We ran PBEsol on Ca₂Zn₇Al in P-4m2 and found that its net magnetic moment is 0.00 μB/atom.

When gadolinium copper oxide in I4/mmm is calculated with r2SCAN+U, the net magnetic moment is 0.00 μB/atom.

We ran r²SCAN on Ba₂Ta₅O₉ in P4/mmm and found that its net magnetic moment is 0.00 μB/atom.

When GaSbTe in Pnma is calculated with r2SCAN+rVV10, the net magnetic moment is 0.00 μB/atom.